* TaRhPd (space group Cmcm): r²SCAN bulk modulus 241 GPa
* AlZr2Sc (space group I-4m2): r²SCAN bulk modulus 88 GPa
* PdCoAg2F6 (space group P-1): r²SCAN+U bulk modulus 55 GPa
* Al2Rh2MnTi2Mg (space group P-4m2): r²SCAN bulk modulus 142 GPa
* VMn2O6 (space group P42/mnm): r²SCAN+U bulk modulus 239 GPa
* V12Si3As (space group Pmmm): r²SCAN bulk modulus 208 GPa
* Bi2Sn3Ba2 (space group C2/m): r²SCAN+rVV10 bulk modulus 34 GPa
* PtPd2Mn (space group P4/mmm): r²SCAN bulk modulus 181 GPa
* RhFeSr3O6 (space group R-3c): r²SCAN+U bulk modulus 127 GPa
* PtRh2Mn (space group P4/mmm): r²SCAN bulk modulus 222 GPa
* BaPd(SeO3)2 (space group C2/c): r²SCAN bulk modulus 42 GPa
* Ga5CoY (space group P4/mmm): r²SCAN bulk modulus 96 GPa
* Ir2TiScCa (space group I-4m2): r²SCAN bulk modulus 119 GPa
* In2CuAgTe4 (space group I-4): r²SCAN+rVV10 bulk modulus 48 GPa
* ZnPd9V2 (space group P4/mmm): r²SCAN bulk modulus 179 GPa
* AlGaMgO4 (space group P4122): r²SCAN bulk modulus 193 GPa
* CrCl2 (space group Pnnm): r²SCAN+U bulk modulus 21 GPa
* NaFeO2 (space group Pna21): r²SCAN+U bulk modulus 77 GPa
* TiAg4Te4 (space group I-42m): r²SCAN+rVV10 bulk modulus 45 GPa
* GaIr3La3 (space group Cmcm): r²SCAN bulk modulus 104 GPa
* Al2NiSc3 (space group P4/mmm): r²SCAN bulk modulus 89 GPa
* In7Pt2Ca (space group I4/mmm): r²SCAN bulk modulus 65 GPa
* InCuSrS3 (space group P21/m): r²SCAN bulk modulus 58 GPa
* Sr3P2O2S6 (space group P-3m1): r²SCAN bulk modulus 40 GPa